Simulation summary

[transition-state theory on r2SCAN+rVV10] a-Si3N4 (NH2: 4.3 nm⁻², NH: 4.3 nm⁻²) after Mo(cht)(CO)3(g) → Mo(cht)(CO)2(ads) + CO(g), reaction Mo(cht)(CO)2* + H2 → Mo(cht)(CO)(H2)* + CO, surface cell area 1.16 nm², p = 10 Pa (remark: not checked against measurements; its edge-sharing tetrahedra may be unusually reactive; one patch of a glass that a learned potential made; the slab has a lower form; with estimated vibrations): log10 of the prefactor of the reaction from the adsorbed state in s⁻¹ at 250 °C = 11.6, log k (base 10, k in s⁻¹) for the surface reaction from the adsorbed state at 250 °C = -7.6
[transition-state theory on r2SCAN+rVV10] amorphous Ta2O5 with 4.7 OH per nm², reaction [C5H7O2]* + Ru(EtCp)2 → EtCp* + [C5H7O2]Ru(EtCp)* (Ru(EtCp)2 = bis(ethylcyclopentadienyl)ruthenium) at a full inhibitor layer of acetylacetone (enol) (bound by Hacac + OH* → C5H7O2* + H2O; 3.1 per nm²), less one molecule per cell,, 1.27 nm² cell, gas at 10 Pa (remark: not checked against measurements; a lower path may exist; from a constrained structure, not a true saddle; one patch of a glass that a learned potential made; the constraint may raise the top; the slab has a lower form; with estimated vibrations): log10 of the prefactor of the reaction from the adsorbed state in s⁻¹ at 250 °C = 12.0, log k (base 10, k in s⁻¹) for the surface reaction from the adsorbed state at 250 °C = -30.0
[transition-state theory on r2SCAN+rVV10] amorphous Al2O3 with 7.2×10¹⁴ OH/cm², reaction WF6 → WF5* + F*, surface cell area 1.11 nm², p = 10 Pa (remark: this method missed its lab check on sticking probabilities; a higher saddle may lie on the way; includes a surface proton's move; one patch of a glass that a learned potential made; other bonds change too; the saddle may be that of another motion; the slab has a lower form): log10 of the prefactor of the reaction from the adsorbed state in s⁻¹ at 250 °C = 13.5, log k (base 10, k in s⁻¹) for the surface reaction from the adsorbed state at 250 °C = 8.6
[transition-state theory on r2SCAN+rVV10] bare W(110) slab, reaction Mo(NtBu)2(NMe2)2 → Mo(NtBu)2(NMe2)* + NMe2* (Mo(NtBu)2(NMe2)2 = bis(tert-butylimido)bis(dimethylamido)molybdenum) at a full inhibitor layer of butylphosphonic acid (bound by BuPO3H2 → PC4H10O3* + ½ H2; 5.4 per nm²), less one molecule per cell,, surface cell area 1.48 nm², p = 10 Pa (remark: not checked against measurements; from a constrained structure, not a true saddle; its electronic state is in doubt; the inhibitors move aside, over an unknown barrier; the reference layer relaxed to a lower form; with estimated vibrations): log10 of the prefactor of the reaction from the adsorbed state in s⁻¹ at 250 °C = 9.3, log k (base 10, k in s⁻¹) for the surface reaction from the adsorbed state at 250 °C = -80.9
[transition-state theory on r2SCAN+rVV10] bare Ru(0001) slab, reaction RuO4 → RuO4* (between the inhibitors) at a full inhibitor layer of butylphosphonic acid (bound by BuPO3H2 → PC4H10O3* + ½ H2; 5.7 per nm²), less one molecule per cell,, surface cell area 1.57 nm², p = 10 Pa (remark: not checked against measurements; from a constrained structure, not a true saddle; other bonds change too; the adsorbed precursor is ionized, so this holds only at about one per cell; the reference layer relaxed to a lower form; the top may be a constrained point on the way into the layer; with estimated vibrations): log10 of the prefactor of the reaction from the adsorbed state in s⁻¹ at 250 °C = 11.7, log k (base 10, k in s⁻¹) for the surface reaction from the adsorbed state at 250 °C = 11.9
[transition-state theory on r2SCAN+rVV10] bare Mo(110), reaction [C5H7O2]* + Ru(tmm)(CO)3 → [C5H7O2]Ru(tmm)(CO)2* + CO (Ru(tmm)(CO)3 = tricarbonyl(trimethylenemethane)ruthenium) at a full inhibitor layer of acetylacetone (enol) (bound by Hacac → C5H7O2* + ½ H2; 3.3 per nm²), less one molecule per cell,, 1.54 nm² cell, gas at 10 Pa (remark: not checked against measurements; from a constrained structure, not a true saddle; the constraint may raise the top; with estimated vibrations): log10 of the prefactor of the reaction from the adsorbed state in s⁻¹ at 250 °C = 13.1, log k (base 10, k in s⁻¹) for the surface reaction from the adsorbed state at 250 °C = 1.5
[transition-state theory on r2SCAN+rVV10] amorphous SiO2 with 4.1 OH per nm², reaction O-[C4H12NSi]* + Ru(EtCp)2 → O-Ru(EtCp)* + [C4H12NSi]EtCp (Ru(EtCp)2 = bis(ethylcyclopentadienyl)ruthenium) at a full inhibitor layer of bis(dimethylamino)dimethylsilane (bound by SiMe2(NMe2)2 + H* → SiC4H12N* + C2H7N; 2.1 per nm²), less one molecule per cell,, 1.45 nm² cell, gas at 10 Pa (remark: not checked against measurements; a higher saddle may lie on the way; an unconfirmed saddle; one patch of a glass that a learned potential made; the reference layer relaxed to a lower form; the slab has a lower form; with estimated vibrations): log10 of the prefactor of the reaction from the adsorbed state in s⁻¹ at 250 °C = 11.1, log k (base 10, k in s⁻¹) for the surface reaction from the adsorbed state at 250 °C = -27.6
[transition-state theory on r2SCAN+rVV10] bare TiN(100), reaction SiMe3(NHSiMe3) → C6H18NSi2* + H* (by C-H scission, with the H going to the surface's N; SiMe3(NHSiMe3) = hexamethyldisilazane), 1.16 nm² cell, gas at 10 Pa (remark: this method missed its lab check on sticking probabilities; with estimated vibrations): log10 of the prefactor of the reaction from the adsorbed state in s⁻¹ at 250 °C = 11.4, log k (base 10, k in s⁻¹) for the surface reaction from the adsorbed state at 250 °C = 1.9
[transition-state theory on r2SCAN+rVV10] amorphous TiO2 with 4.1×10¹⁴ OH/cm², reaction O-[C4H12NSi]* + MoCl5 → O-MoCl4* + [C4H12NSi]Cl* at a full inhibitor layer of bis(dimethylamino)dimethylsilane (bound by SiMe2(NMe2)2 + H* → SiC4H12N* + C2H7N; 2.0 per nm²), surface cell area 1.46 nm², p = 10 Pa (remark: not checked against measurements; one patch of a glass that a learned potential made; the adsorbed precursor is ionized, so this holds only at about one per cell; with estimated vibrations): log10 of the prefactor of the reaction from the adsorbed state in s⁻¹ at 400 °C = 12.6, log k (base 10, k in s⁻¹) for the surface reaction from the adsorbed state at 400 °C = 5.9
[transition-state theory on r2SCAN+rVV10] amorphous HfO2 with 6.7×10¹⁴ OH/cm², reaction Ru(tmm)(CO)3 → Ru(tmm)(CO)2* + CO (Ru(tmm)(CO)3 = tricarbonyl(trimethylenemethane)ruthenium) at a full inhibitor layer of butylphosphonic acid (bound by BuPO3H2 + OH* → PC4H10O3* + H2O; 3.3 per nm²), surface cell area 1.19 nm², p = 10 Pa (remark: not checked against measurements; a higher saddle may lie on the way; an unconfirmed saddle; an upper limit; one patch of a glass that a learned potential made; with estimated vibrations): log10 of the prefactor of the reaction from the adsorbed state in s⁻¹ at 250 °C = 13.2, log k (base 10, k in s⁻¹) for the surface reaction from the adsorbed state at 250 °C = -18.4
[transition-state theory on r2SCAN+rVV10] bare Cu(111) slab, reaction HfCl4 → HfCl3* + Cl* at a full inhibitor layer of CF3COOH (bound by CF3COOH → C2O2F3* + ½ H2; 6.1 per nm²), surface cell area 1.48 nm², p = 10 Pa (remark: not checked against measurements; the inhibitors move aside, over an unknown barrier; the top may be a constrained point on the way into the layer; with estimated vibrations): log10 of the prefactor of the reaction from the adsorbed state in s⁻¹ at 250 °C = 12.7, log k (base 10, k in s⁻¹) for the surface reaction from the adsorbed state at 250 °C = -3.4
[transition-state theory on r2SCAN+rVV10] Cu2O(100) with bridging OH at an areal density of 5.6/nm², standing in for copper's native oxide, reaction MoCl5 → MoCl4* + Cl*, surface cell area 1.43 nm², p = 10 Pa (remark: this method missed its lab check on sticking probabilities; a lower path may exist; a spin crossing wasn't calculated; an electron probably moves on adsorption; includes a rearrangement of the surface; with estimated vibrations): log10 of the prefactor of the reaction from the adsorbed state in s⁻¹ at 250 °C = 13.1, log k (base 10, k in s⁻¹) for the surface reaction from the adsorbed state at 250 °C = 6.9